DFT results

Calculations on the (100) surface of WFe4Pt (space group F-43m) (ending in half a plane of Fe over Pt) with DFT (r2SCAN) yield a work function of 4.08 eV.
Calculations on the (001) surface of V2PdPt3 (space group Pmm2) (ending in Pt over V, Pt and Pt) with DFT (r2SCAN) yield a work function of 5.10 eV.
Calculations on tetragonal CaAu2Si2(001) (space group I4/mmm, No. 139) (outermost layer half a layer of Au, subsurface Si) with DFT (r2SCAN) yield a work function of 4.41 eV.
Calculations on ThCr2Si2-type TbIr2Si2(001) (outermost layer half a layer of Tb, subsurface Si) with DFT (r2SCAN) yield a work function of 2.84 eV.
With DFT (r2SCAN), we obtain for V2CAs MAX phase(0001) (outermost layer As, subsurface V) a work function of 5.53 eV.
With DFT (r2SCAN), we obtain for skutterudite YRu4P12(100) (outermost layer YP4, subsurface 4 P) a work function of 4.68 eV.
Calculations on rhombohedral NdAu3Al7(0001) (space group R-3c, No. 167) (outermost layer Au3Al, subsurface 3 Al) with DFT (r2SCAN) yield a work function of 4.60 eV.
Calculations on the (111) surface of SmCu4Ag (space group F-43m) (ending in Ag over Cu) with DFT (r2SCAN) yield a work function of 4.30 eV.
Calculations on the (101) surface of DyFe2Ge2 (space group I4/mmm) (ending in Fe over Ge) with DFT (r2SCAN) yield a work function of 4.45 eV.
With DFT (r2SCAN), we obtain for cubic Zr3Al2O(111) (space group P4132, No. 213) (outermost layer Al, subsurface Zr3O) a work function of 3.68 eV.
Calculations on the (001) surface of TaMn2B4 (space group Immm) (ending in Mn over B) with DFT (r2SCAN) yield a work function of 3.40 eV.
Calculations on the (10-11) surface of hcp Mg (space group P63/mmc) (ending in Mg over Mg) with DFT (r2SCAN) yield a work function of 3.82 eV. When Mg (P63/mmc) is measured, the work function is 3.7 eV (photoelectric).
Calculations on cubic NdIrSi(111) (space group P213, No. 198) (outermost layer Ir, subsurface 3 Si) with DFT (r2SCAN) yield a work function of 4.14 eV.
With DFT (r2SCAN), we obtain for hexagonal Mn5Ge3(0001) (space group P63/mcm, No. 193) (outermost layer half a layer of Mn, subsurface Mn3Ge3) a work function of 3.99 eV.
With DFT (r2SCAN), we obtain for orthorhombic CuPdRhS4(101) (space group Imma, No. 74) (outermost layer Cu, subsurface 3 S) a work function of 6.13 eV.
With DFT (r2SCAN), we obtain for tetragonal MgTaN2(001) (space group I41/amd, No. 141) (outermost layer MgTaN2, subsurface MgTaN2) a work function of 2.63 eV.